Simulation summary

When ordered In0.5Al0.25Ga0.25S in No. 121 is calculated with DFT-HSE06 (remark: without LO-TO splitting), the highest-frequency Γ mode without LO–TO splitting is 483 cm⁻¹.